DFT results

Crystal & Space group & System & Method & Remark & Result \\
\hline
PtAuGe2 & Pnnm, No. 58 & - & SevenNet-l3i5 (machine-learned potential) & - & VRH shear modulus G 16.40 GPa; VRH-averaged elastic modulus E 46.90 GPa \\
InB3P4 & P-43m, No. 215 & in the GaB3P4 lattice & PBE & doubtful & VRH shear modulus G 79.11 GPa; VRH-averaged elastic modulus E 203.7 GPa; c11 248.5 GPa; c12 115.3 GPa; c44 88.78 GPa; Poisson's ratio (Hill) 0.287 \\
In3P2Sb & P3m1 & - & LDA & doubtful: the k-mesh, or the interpolation on it, may be too coarse & VRH shear modulus G 20.72 GPa; VRH-averaged elastic modulus E 55.71 GPa; c11 87.32 GPa; c12 54.52 GPa; Poisson's ratio (Hill) 0.344; calculated Vickers hardness (empirical relation) 3.129 GPa \\
Cr2MnPt3Ni2 & Cmmm, No. 65 & - & PET-OMat-S (machine-learned potential) & not the ground state & VRH shear modulus G 94.61 GPa; VRH-averaged elastic modulus E 235.3 GPa; Poisson's ratio (Hill) 0.244; longitudinal wave speed cL in a polycrystal 4.586 km/s; transverse sound velocity vt of the polycrystalline aggregate 2.670 km/s; ΘD (elastic) 370.6 K \\